DFT results

Ti<sub>3</sub>Ru<sub>2</sub>AgSb<sub>3</sub> (Imm2) (temperature: 300) was studied in Boltzmann equation in PET-MAD (on a structure that the potential relaxed and DFT didn't), where its free path beyond which half of the heat is carried at 300 K by the Boltzmann equation in a learned potential equals 61.8 nm.

Li<sub>2</sub>PtO<sub>3</sub> (lithium platinate) (C2/m) (temperature: 300) was studied in Boltzmann equation in PET-MAD (on a structure that the potential relaxed and DFT didn't), where its free path beyond which half of the heat is carried at 300 K by the Boltzmann equation in a learned potential equals 13.4 nm.

Within Boltzmann equation in PET-MAD (on a structure that the potential relaxed and DFT didn't), HfO<sub>2</sub> (hafnium dioxide) (Pbcn) (temperature: 300) is found to have a free path beyond which half of the heat is carried at 300 K by the Boltzmann equation in a learned potential of 33.6 nm.

Within Boltzmann equation in PET-OMAD (on a structure that the potential relaxed and DFT didn't), BiTaO4 (C2/c) (temperature: 300) is found to have a free path beyond which half of the heat is carried at 300 K by the Boltzmann equation in a learned potential of 13.1 nm.

Within Boltzmann equation in PET-MAD (on a structure that the potential relaxed and DFT didn't), RbLaO<sub>2</sub> (R-3m) (temperature: 300) is found to have a free path beyond which half of the heat is carried at 300 K by the Boltzmann equation in a learned potential of 7.2 nm.

LaSeF (lanthanum fluoride selenide) (P6<sub>3</sub>/mmc) (temperature: 300) was studied in Boltzmann equation in PET-MAD (on a structure that the potential relaxed and DFT didn't), where its free path beyond which half of the heat is carried at 300 K by the Boltzmann equation in a learned potential equals 13.3 nm.

ThNF (thorium nitride fluoride) (P4/nmm) (temperature: 300) was studied in Boltzmann equation in PET-MAD (on a structure that the potential relaxed and DFT didn't), where its free path beyond which half of the heat is carried at 300 K by the Boltzmann equation in a learned potential equals 3.3 nm.

elpasolite K<sub>2</sub>LiScF<sub>6</sub> (temperature: 300) was studied in Boltzmann equation in PET-MAD (on a structure that the potential relaxed and DFT didn't), where its free path beyond which half of the heat is carried at 300 K by the Boltzmann equation in a learned potential equals 1.9 nm.

Within Boltzmann equation in PET-MAD (on a structure that the potential relaxed and DFT didn't), Sr<sub>2</sub>HgS<sub>3</sub> (C2/m) (temperature: 300) is found to have a free path beyond which half of the heat is carried at 300 K by the Boltzmann equation in a learned potential of 27.7 nm.

K<sub>2</sub>TiO<sub>3</sub> (potassium metatitanate) (Cmcm) (temperature: 300) was studied in Boltzmann equation in PET-MAD (on a structure that the potential relaxed and DFT didn't), where its free path beyond which half of the heat is carried at 300 K by the Boltzmann equation in a learned potential equals 3.3 nm.

MgSb<sub>2</sub>O<sub>6</sub> (magnesium antimonate) (P-31m) (temperature: 300) was studied in Boltzmann equation in PET-MAD (on a structure that the potential relaxed and DFT didn't), where its free path beyond which half of the heat is carried at 300 K by the Boltzmann equation in a learned potential equals 44.9 nm.

Within Boltzmann equation in PET-MAD (on a structure that the potential relaxed and DFT didn't), ZnCN<sub>2</sub> (zinc cyanamide) (I-4m2) (temperature: 300) is found to have a free path beyond which half of the heat is carried at 300 K by the Boltzmann equation in a learned potential of 15.4 nm.